First-principles data

Q: What does DFT (r2SCAN) give for K₄Pa₃SnO₁₂ (Im-3m)?
A: The 3p-projected electron count per K site in the occupied bands is 6.0, the band center ε_3p − EF of occupied K states is -11.66 eV, the 6d-projected electron count per Pa site in the occupied bands is 1.7, the band center ε_6d − EF of occupied Pa states is -2.74 eV, the 5f-projected electron count per Pa site in the occupied bands is 1.5 and the band center ε_5f − EF of occupied Pa states is -1.58 eV.

Task: estimate the DFT (r2SCAN) result for InGa₂AlS₆ (C2/c).
Answer: 3p-projected electron count per Al site in the occupied bands 1.7, 3p-projected electron count per S site in the occupied bands 4.6 and normalized first moment of the occupied S 3p projected density of states about the VBM -2.64 eV

Task: estimate the DFT (r2SCAN) result for Ni₆InBi (P4/mmm).
Answer: volume dependence of the magnetic moment, ∂ln m/∂ln V 5.77 and bulk modulus B 168 GPa

Q: What does DFT (r2SCAN) give for CaMg₆Ag₆ (Immm)?
A: The bandwidth of hyperbolic dispersion is 0.00 eV and the average interband contribution to Im(ε) in the 800–2500 nm range is 39.

Task: estimate the DFT (r2SCAN) result for Mg5AgIn4 (P4/mmm).
Answer: elastic constant C11 67.5 GPa, elastic constant C12 30.5 GPa, elastic constant C13 49.6 GPa, elastic constant C33 54.9 GPa, elastic constant C44 16.2 GPa and elastic constant C66 27.4 GPa

Q: What does r2SCAN+rVV10 shifted to the HSE06 gap give for Mg₂PoS (I-42d)?
A: The long-wavelength limit of the optical refractive index n∞ is 2.31, the high-frequency dielectric constant ε∞ is 5.35, the n at 589 nm is 2.48, the birefringence in the long-wavelength limit is 0.000, the birefringence Δn at 589 nm is 0.029 and the direct absorption edge (α = 1 μm⁻¹) is 2.56 eV.

Task: estimate the DFT (r2SCAN) result for Pt₅Sn₂ (P4/mmm).
Answer: absorption cross section per particle volume (C_abs/V) for a small sphere immersed in water, 400 to 700 nm 13 μm²/μm³ and absorption cross section per particle volume (C_abs/V) for a small sphere immersed in water, 700 to 1350 nm 2.5 μm²/μm³

Q: What does r2SCAN+rVV10 give for LaPaSe4 (P4/mmm)?
A: The first-neighbor distance r(Pa–Se) is 2.93 Å and the first-neighbor distance r(La–Se) is 3.06 Å.

Q: What does r2SCAN+rVV10 give for Ta7S12 (C2/m)?
A: The average atomic basin volume of tantalum from Bader analysis is 13.0 Å^3 and the average atomic basin volume of sulfur from Bader analysis is 21.8 Å^3.

Q: What does DFT (r2SCAN) give for Ac₂CrTeO₈ (P-1)?
A: The hole effective mass mh* at 9° from [100] is 3.5 m₀ and the effective hole mass along a direction tilted 12° from the c axis is 8.9 m₀.

Q: What does r2SCAN+rVV10 give for C₅H₁₄Cl₂N₂O₃Pt (P-1)?
A: The effective mass of electrons is 17.00 m₀.

Task: estimate the r2SCAN+rVV10 result for Ba₂HfAs₃ (Cmcm).
Answer: E_form -1.29 eV/atom

Q: What does DFT (r2SCAN) give for Sc₂Co₂Zn₁₅ (R-3m)?
A: The density of electronic states at εF is 0.32 per eV per atom.

Task: estimate the DFT (r2SCAN) result for Hf₂TaMn₃ (P6₃/mmc).
Answer: G 72.3 GPa, elastic modulus 177 GPa, Poisson ratio 0.23, density ρ 11.7 g cm⁻³, bulk modulus B 106 GPa and universal anisotropy index (5G_V/GR + KV/KR − 6) 0.14

Task: estimate the DFT (r2SCAN) result for cubic Sm₂O₃.
Answer: splitting of the top two valence bands 0.00 eV

Task: estimate the hybrid DFT (HSE06) result for Fr3PdF5 (P4/mbm).
Answer: calculated minimum direct band gap 4.72 eV, calculated Eg (with SOC) 4.55 eV and calculated Eg^dir (with SOC) 4.58 eV